First-principles data

[PW91] B2 MnZn [Pm-3m], +0.8% biaxial strain in the (001) plane: density of states within about 0.4 eV of the Fermi energy = 0.618 states/eV per atom, largest on-site spin moment = 3.356 μ_B; vs expt.: unstrained Mn0.50Zn0.50 (alloy, β1, CsCl type, Pm-3m): ordered moment 3.4 μB (for Mn, canted, total Mn moment, neutron diffraction)
[rev-vdW-DF2] Sn6C5Ge [P3m1] (remark: doubtful): density of states within about 0.4 eV of the Fermi energy = 0.186 states/eV per atom
[PBE] NiCu2O4 [Imma], -1% equibiaxial strain in (001): density of states within about 0.4 eV of the Fermi energy = 0.666 states/eV per atom, E(ε) − E(0) = 0.882 meV atom⁻¹, ⟨σ∥⟩ (tension positive) = -1.515 GPa
[PBE] Mo3Si3C5 [Cm]: density of states within about 0.4 eV of the Fermi energy = 0.318 states/eV per atom
[PBEsol] ordered Ta0.5Nb0.5O2 [P-421m]: density of states within about 0.4 eV of the Fermi energy = 0.458 states/eV per atom
[PBEsol+D3(BJ)] Pb4Hg3InNa8 [P-6m2], -1.5% equibiaxial strain in (0001): density of states within about 0.4 eV of the Fermi energy = 0.289 states/eV per atom
[PBE] MnOTe [Imm2], +2% equibiaxial strain in (001): density of states within about 0.4 eV of the Fermi energy = 0.418 states/eV per atom, largest on-site spin moment = 2.837 μ_B
[WC] Ru5HfN6 [P-6m2]: density of states within about 0.4 eV of the Fermi energy = 0.465 states/eV per atom